Calculated properties

1. pristine molybdenum (110) substrate, surface Mo atom (bonded to 10 Mo, and to W and Cl of the adsorbate; level with the adsorbate-free surface's top heavy atom) beside reacted WCl6 (split into Cl2W (on Mo) and 4 × Cl (on Mo)), surface coverage 0.89 nm⁻²: PBEsol ΔSCF on r2SCAN+rVV10 geometries (remark: its lab check passed, but had no case like this; other products may be lower) binding energy of the Mo 3d5/2 photoemission line (zero at the Fermi level, calibrated using one measured line) 227.72 eV, Mo 3d5/2 BE shift from the substrate signal -0.17 eV